Calculated properties

| compound | space group | theory | ΔE_mix vs. P31m Ca3Ag3P2As and P31m Ca3Ag3Sb2As [meV per atom] |
|---|---|---|---|
| hexagonal Ca3Ag3SbPAs | P-6 | WC | 11.34 |